When NaB2H7 (Pnn2) is calculated with r2SCAN, the mass density is 0.97 g/cc, the energy above the convex hull of competing phases is 52 meV atom⁻¹ and the cohesion energy is 3.21 eV per atom. When Na₂MnN₂ (I-4) is calculated with r2SCAN+rVV10, the mass density is 3.33 g/cc, the energy above the convex hull of competing phases is 181 meV atom⁻¹ and the cohesion energy is 3.30 eV per atom. We ran r2SCAN on NiTeO₄ (I4₁/a) and found that its mass density is 6.31 g/cc, its energy above the convex hull of competing phases is -53 meV atom⁻¹ and its cohesion energy is 4.17 eV per atom. Measurements on Ti3Sn (P63/mmc) find a density of 6 g/cm³. We ran r2SCAN on Ti₃Sn (Pm-3n) (treated as non-magnetic) and found that its mass density is 6.10 g/cc, its cohesion energy is 4.64 eV per atom and its density of states at the Fermi energy is 1.68 per eV per atom. We ran r2SCAN on BaSi2O2N2 (P21) and found that its mass density is 4.39 g/cc and its cohesion energy is 6.09 eV per atom. We ran r2SCAN+U on Ba3Ni2NbO9 (R3m) and found that its mass density is 6.16 g/cc. When BiO2 (C2/c) is calculated with r2SCAN+D4, the mass density is 9.47 g/cc and the energy above the convex hull of competing phases is -10 meV atom⁻¹. We ran r2SCAN on ErPd₂Sn (Fm-3m) and found that its mass density is 11.00 g/cc, its energy above the convex hull of competing phases is -27 meV atom⁻¹ and its density of states at the Fermi energy is 0.44 per eV per atom. We ran r2SCAN on Zr₄Cd₂In (Cmmm) and found that its mass density is 7.66 g/cc, its energy above the convex hull of competing phases is 18 meV atom⁻¹, its cohesion energy is 4.11 eV per atom and its density of states at the Fermi energy is 0.94 per eV per atom. We ran r2SCAN+D4 on ZrCl₂ (C2/m) and found that its mass density is 4.00 g/cc, its energy above the convex hull of competing phases is 103 meV atom⁻¹ and its density of states at the Fermi energy is 0.17 per eV per atom. In experiments on LaMnO3 (Pnma), the density is 6.89 g/cm³ (pseudocubic distorted perovskite, calculated from crystal structure) and the cohesive energy is 6.084 eV per atom (perovskite). We ran r2SCAN on LaMnO₃ (Pnma) and found that its mass density is 6.68 g/cc, its cohesion energy is 6.15 eV per atom and its density of states at the Fermi energy is 0.09 per eV per atom. We ran r2SCAN on CaBe2Ge2-type SrPt₂As₂ and found that its mass density is 10.41 g/cc, its energy above the convex hull of competing phases is 77 meV atom⁻¹, its cohesion energy is 4.62 eV per atom and its density of states at the Fermi energy is 0.61 per eV per atom. When RbKCoO₃ (Ama2) is calculated with r2SCAN+U, the mass density is 3.39 g/cc and the energy above the convex hull of competing phases is 29 meV atom⁻¹. As measured, Cu2As2O7 (monoclinic) has a density of 4.67 g/cm³. We ran vdW-DF3-opt2 on Cu2As2O7 (C2/m) and found that its mass density is 4.68 g/cc and its energy above the convex hull of competing phases is 32 meV atom⁻¹. When Ba₂Fe₄Cr₂O₁₁ (C2) is calculated with r2SCAN+U, the mass density is 4.82 g/cc and the energy above the convex hull of competing phases is 22 meV atom⁻¹. We ran r2SCAN+rVV10 on Li₂BaAg₂ (I4/mmm) and found that its mass density is 4.93 g/cc, its cohesion energy is 2.50 eV per atom and its density of states at the Fermi energy is 0.513 per eV per atom. When Bi₂BrCl₅ (Cm) is calculated with PBE, the mass density is 3.36 g/cc, the energy above the convex hull of competing phases is 39 meV atom⁻¹ and the cohesion energy is 2.66 eV per atom. When Ti2AlN (P63/mmc) is measured, the density is 4.29 g/cm³ (hexagonal H phase, calculated from lattice parameters). We ran r2SCAN on MAX-phase Ti₂AlN and found that its mass density is 4.35 g/cc, its energy above the convex hull of competing phases is -41 meV atom⁻¹, its cohesion energy is 5.73 eV per atom and its density of states at the Fermi energy is 0.46 per eV per atom. We ran PBE on Zr₄Ta₃C₅H₄ (P-3m1) and found that its mass density is 9.34 g/cc, its energy above the convex hull of competing phases is 12 meV atom⁻¹, its cohesion energy is 6.82 eV per atom and its density of states at the Fermi energy is 0.30 per eV per atom. When PbBiAsTe (R3m) is calculated with r2SCAN+rVV10, the mass density is 8.34 g/cc, the energy above the convex hull of competing phases is 48 meV atom⁻¹ and the cohesion energy is 3.02 eV per atom. When NaCuFe₂Se₄ (I-4) is calculated with r2SCAN+rVV10, the mass density is 4.62 g/cc, the energy above the convex hull of competing phases is 68 meV atom⁻¹ and the cohesion energy is 3.74 eV per atom. We ran r2SCAN on Au₃Mo₃Se₇I₇ (R3) and found that its mass density is 4.68 g/cc and its cohesion energy is 3.01 eV per atom. We ran r2SCAN on trirutile CoSb₂O₆ and found that its mass density is 6.53 g/cc, its energy above the convex hull of competing phases is -66 meV atom⁻¹, its cohesion energy is 4.50 eV per atom and its density of states at the Fermi energy is 0.01 per eV per atom. We ran r2SCAN on SrAgP (P-6m2) and found that its mass density is 5.31 g/cc, its cohesion energy is 3.53 eV per atom and its density of states at the Fermi energy is 0.099 per eV per atom.